Calculated properties

crystal	case	method	remark	stable charge with the Fermi level at the VBM of amorphous InGa3Zn2O8 [e]	stable charge with the Fermi level at the CBM of amorphous InGa3Zn2O8 [e]
O_i point defect near the interface of a-HfO2 on a-InGa3Zn2O8	d = 1.0 Å from interface 2 (a-InGa3Zn2O8 side), Hf_1In_1O_2 neighbour shell at q = +2, Hf_2In_1 at q = -2	HSE	one site in one model; shallow levels aren't counted; the defect moves or rebonds away from this site	2	-2